DFT results

Task: estimate the HISS result for an O vacancy with 2 N in place of 2 O beside it near the interface of amorphous HfO2 on monolayer WSe2 (within non-crystalline HfO2, 2.0 Å from interface no. 1) (remark: one site in one model; the defect moves or rebonds away from this site; a nearby site is lower; a lower state of another sort isn't counted; includes a wider rearrangement of the stack; the same calculation in HSE06 missed its lab check).
Answer: +1/0 transition energy above the valence-band top of single-layer WSe2 1.08 eV

Q: What does HISS give for a Se vacancy near the interface of h-BN on monolayer WSe2 (1.6 Å into the monolayer WSe2 from interface 1) (remark: one site in one model; includes a wider rearrangement of the stack; the same calculation in HSE06 missed its lab check)?
A: The 0/-1 transition energy above the valence-band top of single-layer WSe2 is 1.20 eV.

Task: estimate the TASK result for the oxygen vacancy with an added nitrogen atom near the interface of amorphous Al2O3 deposited on monolayer WSe2 (within non-crystalline Al2O3, 1.7 Å from interface no. 1) (remark: one site in one model; one charge is only metastable; the same calculation in HSE06 missed its lab check).
Answer: +1/0 transition energy above the valence-band top of single-layer WSe2 -0.88 eV and 0/-1 transition energy above the valence-band top of single-layer WSe2 -0.48 eV